First-principles data

Compound & Space group & Theory & Net moment [μB/atom] \\
\hline
Na3 Nb1 Se4 & C2, monoclinic & r2SCAN+rVV10 & 0.00 \\